* H-phase AlTi2N, Pt_Al, 25% Pt-doped: PBEsol+DMFT maximum PM-phase persistent d-shell moment 0.096 Bohr magnetons, instantaneous d-shell moment (maximum over sites) 1.556 Bohr magnetons
* Cu3Co3S8 (R-3m, No. 166): PBEsol+DMFT maximum PM-phase persistent d-shell moment 0.100 Bohr magnetons, instantaneous d-shell moment (maximum over sites) 1.319 Bohr magnetons
* AlMn2Cr (P4/mmm, No. 123): PBEsol+DMFT maximum PM-phase persistent d-shell moment 0.539 Bohr magnetons, instantaneous d-shell moment (maximum over sites) 2.025 Bohr magnetons, quasi-particle mass in units of the bare band mass 1.602
* NiBa2F6, (0001) slab, thickness t ≈ 9 Å (ordered-cell indices): PBEsol+DMFT maximum PM-phase persistent d-shell moment 1.924 Bohr magnetons, instantaneous d-shell moment (maximum over sites) 1.943 Bohr magnetons
* triiron boride (Fe3B) (Pnma, No. 62), (010) surface plane, 6.5 Å thick film: PBEsol+DMFT maximum PM-phase persistent d-shell moment 2.296 Bohr magnetons, instantaneous d-shell moment (maximum over sites) 2.599 Bohr magnetons
* Al6Co5Pt (Cmmm, No. 65): PBEsol+DMFT maximum PM-phase persistent d-shell moment 0.314 Bohr magnetons, instantaneous d-shell moment (maximum over sites) 1.348 Bohr magnetons, quasi-particle mass in units of the bare band mass 1.577
* CuMg4O5 (I4/mmm, No. 139), Ag_Cu, 1-in-5 replacement: PBEsol+DMFT maximum PM-phase persistent d-shell moment 0.824 Bohr magnetons, instantaneous d-shell moment (maximum over sites) 0.965 Bohr magnetons
* AgCrY2C (P4/mmm, No. 123), Zr_Y, 1-in-12 replacement: PBEsol+DMFT maximum PM-phase persistent d-shell moment 2.603 Bohr magnetons, instantaneous d-shell moment (maximum over sites) 3.034 Bohr magnetons